Computed values

anatase (TiO2), substitutional Mg on the Ti site, spin-polarized, total moment 1 μB at charge state -1 and 0 μB at charge state -2 by HISS (remark: one charge is never the lowest (negative U); such values missed their lab check) => structural relaxation energy of the q = -1 state from the atomic positions of the q = -2 state 1.63 eV, Huang–Rhys factor S for relaxation in charge state -1 from the geometry of charge state -2 37, energy of the effective phonon mode at charge -1, 1D configuration coordinate for the -1/-2 transition 40 meV, structural relaxation energy of the q = -2 state from the atomic positions of the q = -1 state 1.77 eV, Huang–Rhys factor S for relaxation in charge state -2 from the geometry of charge state -1 36, energy of the effective phonon mode at charge -2, 1D configuration coordinate for the -1/-2 transition 45 meV
4H-SiC (P63mc), interstitial Ru, net spin 1 μB at charge +1 and 0 μB at charge 0, in a metastable form at charge 0 by HISS (remark: one charge is never the lowest (negative U); a lower electronic state was found; such values missed their lab check) => structural relaxation energy of the q = +1 state from the atomic positions of the q = 0 state 0.88 eV, Huang–Rhys factor S for relaxation in charge state +1 from the geometry of charge state 0 31, energy of the effective phonon mode at charge +1, 1D configuration coordinate for the +1/0 transition 26 meV, structural relaxation energy of the q = 0 state from the atomic positions of the q = +1 state 0.65 eV, Huang–Rhys factor S for relaxation in charge state 0 from the geometry of charge state +1 21, energy of the effective phonon mode at charge 0, 1D configuration coordinate for the +1/0 transition 27 meV
zinc-blende Ge0.5Si0.5 (#216), substitutional Pd on the Ge site by DFT-HSE06 (remark: unreliable, as a larger cell changes the relaxation energy greatly) => d_FC (hole capture, initial charge state -1) 0.18 eV
monoclinic HfO2 (P21/c), Si on Hf's site next to a vacancy of O, on the O site with 3 Hf neighbours at a mean 2.08 Å, net spin 0 μB at charge -2 and 1 μB at charge -3, in a metastable form at charge -2 by DFT-r2SCAN (remark: it has rearranged away from the named sites; one charge is never the lowest (negative U); from an extrapolated curve; such values missed their lab check) => structural relaxation energy of the q = -3 state from the atomic positions of the q = -2 state 1.46 eV, Huang–Rhys factor S for relaxation in charge state -3 from the geometry of charge state -2 41
cubic Y2O3 (#206), substitutional Cu on the Y site, Y site surrounded by 6 O atoms averaging 2.28 Å away, m_tot(q = 0) = 2 μB, m_tot(q = -1) = 1 μB, q = -1 not in its ground-state configuration by DFT-HSE06 (remark: such values missed their lab check) => structural relaxation energy of the q = 0 state from the atomic positions of the q = -1 state 1.10 eV, Huang–Rhys factor S for relaxation in charge state 0 from the geometry of charge state -1 29, energy of the effective phonon mode at charge 0, 1D configuration coordinate for the 0/-1 transition 32 meV, structural relaxation energy of the q = -1 state from the atomic positions of the q = 0 state 1.21 eV, Huang–Rhys factor S for relaxation in charge state -1 from the geometry of charge state 0 38, energy of the effective phonon mode at charge -1, 1D configuration coordinate for the 0/-1 transition 27 meV
low quartz (SiO2), B in an interstitial position, total magnetization (μB): 0 for q = +1, 1 for q = 0, metastable minimum for q = 0 by HISS (remark: one charge is never the lowest (negative U); such values missed their lab check) => structural relaxation energy of the q = +1 state from the atomic positions of the q = 0 state 1.86 eV, Huang–Rhys factor S for relaxation in charge state +1 from the geometry of charge state 0 72, energy of the effective phonon mode at charge +1, 1D configuration coordinate for the +1/0 transition 22 meV, energy of the effective phonon mode at charge 0, 1D configuration coordinate for the +1/0 transition 22 meV, PL band width W(0 K) for hole capture by the 0 state 0.62 eV
m-ZrO2, substitutional Pd on the Zr site, spin-polarized, total moment 1 μB at charge state +1 and 0 μB at charge state 0 by DD-r²SCAN (remark: the same atoms are lower as another defect; such values missed their lab check) => structural relaxation energy of the q = +1 state from the atomic positions of the q = 0 state 1.06 eV, Huang–Rhys factor S for relaxation in charge state +1 from the geometry of charge state 0 29, energy of the effective phonon mode at charge +1, 1D configuration coordinate for the +1/0 transition 31 meV, structural relaxation energy of the q = 0 state from the atomic positions of the q = +1 state 1.07 eV, Huang–Rhys factor S for relaxation in charge state 0 from the geometry of charge state +1 27, energy of the effective phonon mode at charge 0, 1D configuration coordinate for the +1/0 transition 33 meV
GaP, substitutional Ni on the Ga site, spin-polarized, total moment 2 μB at charge state -1 and 1 μB at charge state -2 by DFT-r2SCAN (remark: such values missed their lab check) => structural relaxation energy of the q = -1 state from the atomic positions of the q = -2 state 0.16 eV, Huang–Rhys factor S for relaxation in charge state -1 from the geometry of charge state -2 8.1, energy of the effective phonon mode at charge -1, 1D configuration coordinate for the -1/-2 transition 18 meV, structural relaxation energy of the q = -2 state from the atomic positions of the q = -1 state 0.15 eV, Huang–Rhys factor S for relaxation in charge state -2 from the geometry of charge state -1 7.8, energy of the effective phonon mode at charge -2, 1D configuration coordinate for the -1/-2 transition 18 meV